Calculated properties

Crystal	Symmetry	Case	Theory	Remark	Result	measured
HfTi₂VO₈	Cmmm	-	DFT (LDA)	-	largest atomic spin magnetic moment 0.801 μB	-
Ge-I	-	(111) slab, 16.4 Å film, hydrogen-capped	DFT-PBE	-	electron affinity 3.75 eV	-
KFe2As2	I4/mmm	(101) surface, 7.2 Å film	DFT-PBE	-	E_surf 0.81 J m⁻²	-
Cu₃In₂AlO₆	C2/m	-	DFT-PBE	without LO-TO splitting	maximum zone-center phonon frequency (no LO-TO splitting) 702 cm^-1	-
Cd₂Hg₂Mg₃ZnSe₈	Cm	-	DFT (r2SCAN)	-	electron band mass 0.12 m₀	-
ε-InSe	P-6m2	sheet, 1 layer	DFT (LDA)	-	electron band mass 0.17 m₀	-
Ba₃Al₃SiGe₂	R32	(101̄0) slab, 6.6 Å film	DFT-PBE	-	average nearest-neighbour interatomic distance 2.798 angstrom; vertical distance between the film's topmost and bottommost nuclei 4.830 angstrom; shortest interatomic distance 2.436 angstrom	-
TiPdSi	F4̄3m	(110) slab, 4.1 Å film	WC	-	electron affinity 3.89 eV	-
WP	P-6m2	neutral C interstitial, 36-atom cell, W-rich	WC	doubtful: it includes the strain energy of another functional's geometry	defect formation energy 3.49 eV	-
Al2O3	R-3	(11-20) surface, 4.8 Å film	DFT (r2SCAN)	-	E_surf 1.66 J m⁻²	Al2O3 (phase not stated): mean surface energy 0.905 J/m² (polycrystal)
AlInN2	R3m	C substituting for N (next to 3 Al and 1 In), 25% C	DFT-PBE	doubtful	total spin moment per cell 0.161 μB; largest atomic spin magnetic moment 0.071 μB	-
CrO₃	Ama2	vanadium substituting for Cr, 25% V	LDA+U	-	calculated maximum gap around the Fermi energy 1.547 eV; calculated HOMO-LUMO gap 0.000 eV	undoped CrO3 (Ama2): optical gap 2.0 eV